Calculated properties

| formula | space group | functional | net spin moment [Bohr magnetons per atom] |
|---|---|---|---|
| Ni16SnSi7O32 | P-43m, no. 215 | r2SCAN+U | 0.00 |
| ZrTiN2 | P6_3/mmc, no. 194 | r²SCAN | 0.00 |